hexagonal La<sub>2</sub>O<sub>3</sub>, phosphorus at an interstitial site (P<sub>i</sub>) by HSE06 hybrid DFT (remark: the guest may have taken a host atom's site; this charge state isn't settled) → closest phosphorus–lanthanum distance, charge state -3 2.74 Å